compound, symmetry, system, theory, remark, surface energy γ [J/m2]
SnPb2GeTe4, Cm, (101) surface plane, r²SCAN, -, 0.24
chalcopyrite ZnSiAs2, -, (101) surface plane, r²SCAN, -, 0.85
CuAgP2S2, P3_1, (10-10) surface plane, r²SCAN, may be polar, 0.52
MgLi3GeP3, Cc, (10-2) surface plane, r²SCAN, -, 0.60